- RhAu2Zn3 intermetallic (P4/mmm), neutral Au_{Rh} defect, 24-atom supercell: r²SCAN density of states within about 0.4 eV of the Fermi energy 0.277 states/eV per atom
- nickel gold tin antimonide (Ni3AuSn2Sb) (P1): PBEsol density of states within about 0.4 eV of the Fermi energy 0.491 states/eV per atom
- TiCuAl5 (Cm): mBEEF density of states within about 0.4 eV of the Fermi energy 0.545 states/eV per atom
- Mn2CoSn (F-43m): HSE06 (remark: doubtful: the run may have ended in a false, metastable or unconverged electronic or spin state) density of states within about 0.4 eV of the Fermi energy 0.381 states/eV per atom, spin polarization near E_F -26.60 %, largest atomic spin magnetic moment 4.004 μB
- L12 Fe3Pt (Pm-3m), Ni_{Pt} defect, 1 of 8 replaced: r²SCAN density of states within about 0.4 eV of the Fermi energy 0.854 states/eV per atom, spin polarization near E_F -74.44 %, net magnetic moment of the simulation cell (spin only) 74.59 μB, largest atomic spin magnetic moment 3.102 μB
- Ti4CrCN4 (C2/m): HSE06 (remark: not the ground state; doubtful: the average over energy may be far from the value at the Fermi level itself, and can even change the other way) density of states within about 0.4 eV of the Fermi energy 0.251 states/eV per atom
- ordered Hf0.75Ti0.25Se1.5Te0.5 (P2/m): SCAN+rVV10 density of states within about 0.4 eV of the Fermi energy 0.277 states/eV per atom
- Fe2Co3Ir7 (Cmmm): HSEsol density of states within about 0.4 eV of the Fermi energy 0.539 states/eV per atom, spin polarization near E_F 14.48 %, largest atomic spin magnetic moment 3.539 μB, excess enthalpy over a mechanical mixture of Cmmm Fe5Ir7 and Cmmm Co5Ir7 -58.45 meV per atom